DFT results

SiO2 (P1) (+2% biaxial strain in the (001) plane) was studied in PET-MAD-S 1.6 (machine-learned potential), where its energy relative to the unstrained cell equals 4.353 meV/atom and its mean in-plane stress, positive in tension equals 2.095 GPa. Within SevenNet-l3i5 (machine-learned potential), CoPdGe2 (P21) (-3% biaxial strain in the (001) plane, other dimensions held) is found to have an energy relative to the unstrained cell of 26.34 meV/atom and a mean in-plane stress, positive in tension of -11.09 GPa. monoclinic Al2CoNi (No. 4) (-1% uniaxial strain along [100]) was studied in PET-OMat-S (machine-learned potential), where its energy relative to the unstrained cell equals 0.821 meV/atom and its uniaxial stress, positive in tension equals -2.167 GPa. Within DFT-PBEsol, cubic Br3CsSn (+2.4% biaxial strain in the (001) plane, other dimensions held) (remark: doubtful) is found to have an energy relative to the unstrained cell of 7.391 meV/atom. 10H-SZn (-2% uniaxial strain along [1-100]) was studied in PET-MAD-S 1.6 (machine-learned potential), where its energy relative to the unstrained cell equals 2.313 meV/atom and its uniaxial stress, positive in tension equals -1.865 GPa. monoclinic Ge3N8Si3 (No. 6) (-0.75% biaxial strain in the (100) plane) was studied in PET-OMat-S (machine-learned potential), where its energy relative to the unstrained cell equals 1.553 meV/atom and its mean in-plane stress, positive in tension equals -2.858 GPa. orthorhombic GeSi3 (No. 26) (+4.5% shear strain between [001] and [100]) was studied in DFT-PBEsol, where its energy relative to the unstrained cell equals 5.970 meV/atom and its shear stress equals 2.057 GPa. trigonal Pb6S5Se (No. 164) (-1.2% biaxial strain in the (0001) plane) was studied in PET-OMat-S (machine-learned potential), where its energy relative to the unstrained cell equals 1.592 meV/atom and its mean in-plane stress, positive in tension equals -0.776 GPa. Within GFN1-xTB (tight binding), Co2NiSi6 (I4/mmm) (+1% uniaxial strain along [110]) is found to have an energy relative to the unstrained cell of 0.111 meV/atom and a uniaxial stress, positive in tension of 0.356 GPa. Within DFT-PBEsol, a nanosheet of HfS2 (+0.75% uniaxial strain in its plane, at right angles to a shortest lattice vector) is found to have an energy relative to the unstrained cell of 0.334 meV/atom and a uniaxial stress, positive in tension of 0.600 N/m. Within MACE-MPA-0 (machine-learned potential), L10 GaMn (No. 123) (+1.5% biaxial strain in the (001) plane, other dimensions held) is found to have an energy relative to the unstrained cell of 4.653 meV/atom and a mean in-plane stress, positive in tension of 3.454 GPa. trigonal AlAs2Ga (No. 156) (-1.5% biaxial strain in the (0001) plane) was studied in PET-OMAD-S+D3(BJ) (machine-learned potential), where its energy relative to the unstrained cell equals 5.095 meV/atom and its mean in-plane stress, positive in tension equals -2.574 GPa. orthorhombic CN3Ti4 (No. 65) (+1.2% uniaxial strain along [001]) was studied in MACE-MPA-0 (machine-learned potential), where its energy relative to the unstrained cell equals 1.957 meV/atom and its uniaxial stress, positive in tension equals 5.403 GPa. Within PET-OMat-S (machine-learned potential), Zr3Ag4Ge2 (P-62m) (-3% biaxial strain in the (0001) plane) is found to have an energy relative to the unstrained cell of 11.52 meV/atom and a mean in-plane stress, positive in tension of -3.322 GPa. Within MACE-MPA-0 (machine-learned potential), monoclinic InNb2O8Sc (No. 3) (+1.5% shear strain between [001] and [010]) is found to have an energy relative to the unstrained cell of 0.525 meV/atom and a shear stress of 0.905 GPa. rock-salt AgCl (Fm-3m) (+1.5% uniaxial strain along [001]) was studied in PET-MAD-S 1.6 (machine-learned potential), where its energy relative to the unstrained cell equals 0.720 meV/atom and its uniaxial stress, positive in tension equals 0.651 GPa. Within DFT (LDA), Ti5AlI2 (I4/mmm) (-3% uniaxial strain along [001]) is found to have an energy relative to the unstrained cell of 3.208 meV/atom and a uniaxial stress, positive in tension of -1.707 GPa. 4H-SiC (P63mc) (-1.5% biaxial strain in the (0001) plane) was studied in DFT (LDA), where its energy relative to the unstrained cell equals 9.463 meV/atom and its mean in-plane stress, positive in tension equals -9.875 GPa. InAlN2 (R-3m) (+1% biaxial strain in the (0001) plane, other dimensions held) was studied in WC, where its energy relative to the unstrained cell equals 3.185 meV/atom and its mean in-plane stress, positive in tension equals 5.144 GPa. rutile O2V (+2% uniaxial strain along [001], other dimensions held) was studied in PET-OMat-S (machine-learned potential) (remark: doubtful: it relaxed to a cell whose proportions differ from the given one's by over 8%), where its energy relative to the unstrained cell equals 4.375 meV/atom and its uniaxial stress, positive in tension equals 6.836 GPa. cubic BiCoZr (No. 216) (-1.5% uniaxial strain along [001]) was studied in DFT-PBE, where its energy relative to the unstrained cell equals 3.159 meV/atom and its uniaxial stress, positive in tension equals -3.329 GPa. trigonal HfSSe (No. 156) (+1.5% biaxial strain in the (0001) plane) was studied in PBE+D3(BJ), where its energy relative to the unstrained cell equals 4.137 meV/atom and its mean in-plane stress, positive in tension equals 2.190 GPa. Within rigid-ion Morse (force field), rhombohedral AlO3Sc (No. 155) (+1.5% biaxial strain in the (11-20) plane, other dimensions held) is found to have an energy relative to the unstrained cell of 7.222 meV/atom and a mean in-plane stress, positive in tension of 7.380 GPa. Within SevenNet-l3i5 (machine-learned potential), monoclinic AgAl3 (No. 12) (-1.6% biaxial strain in the (001) plane) is found to have an energy relative to the unstrained cell of 1.325 meV/atom and a mean in-plane stress, positive in tension of -0.805 GPa. Within PET-OMat-S+D3(BJ) (machine-learned potential), orthorhombic AlGaPSb (No. 25) (+2% biaxial strain in the (010) plane) is found to have an energy relative to the unstrained cell of 7.619 meV/atom and a mean in-plane stress, positive in tension of 2.489 GPa. monoclinic As2Br2HgIn2 (No. 5) (+3.38% shear strain between [001] and [010]) was studied in MACE-MPA-0 (machine-learned potential) (remark: doubtful: it relaxed to a cell whose proportions differ from the given one's by over 8%), where its energy relative to the unstrained cell equals 0.748 meV/atom and its shear stress equals 0.208 GPa. Within DFT-PBEsol, trigonal Ge3Si (No. 156) (+3% biaxial strain in the (0001) plane) is found to have an energy relative to the unstrained cell of 20.52 meV/atom and a mean in-plane stress, positive in tension of 4.736 GPa. trigonal AsBi7Se4 (No. 156) (+4.5% shear strain between [1-100] and [0001]) was studied in GFN1-xTB (tight binding), where its energy relative to the unstrained cell equals -5.479 meV/atom and its shear stress equals 0.110 GPa. Within DFT-PBEsol, a nanosheet of GeS2 (+1.5% uniaxial strain in its plane, at right angles to a shortest lattice vector) is found to have an energy relative to the unstrained cell of 1.736 meV/atom and a uniaxial stress, positive in tension of 1.152 N/m. Within PET-OMat-S (machine-learned potential), tetragonal Mo2O12TeW (No. 75) (-0.75% biaxial strain in the (100) plane) is found to have an energy relative to the unstrained cell of 1.367 meV/atom and a mean in-plane stress, positive in tension of -2.163 GPa. Within DFT-PBE, cubic Mg4SSe3 (No. 221) (+2.4% shear strain between [001] and [110]) is found to have an energy relative to the unstrained cell of 1.628 meV/atom and a shear stress of 1.080 GPa. cubic Ge7Si (No. 215) (-1.6% biaxial strain in the (111) plane) was studied in DFT (LDA), where its energy relative to the unstrained cell equals 6.739 meV/atom and its mean in-plane stress, positive in tension equals -3.229 GPa.